With PBEsol on r2SCAN+rVV10 geometries, we obtain for a free-standing (001) slab of tetragonal (P42/nmc) HfO2 with 6 cation layers (top and bottom surfaces each with 2 O swapped for as many NH per 25 Å², Miller indices of the 3.6 × 3.6 × 5.2 Å cell) (remark: not checked against measurements; it may have no barrier to the lower form; sensitive to the arrangement of H; only metastable) an absolute difference in E_vac between the top and bottom surfaces of 0.00 eV.
With r2SCAN+rVV10, we obtain for a free-standing (100) film of 6 cation layers cut from antipolar orthorhombic (Pbca) ZrO2 (indexed on a 10.1 × 5.3 × 5.1 Å cell, with 1 H2O taken up on each face per 27 Å² cell) (remark: not checked against measurements; sensitive to the arrangement of H) an absolute difference in E_vac between the top and bottom surfaces of 0.00 eV and an ionisation potential shift relative to the clean slab (measured from the bulk valence band maximum, averaged over the two faces) of -0.74 eV.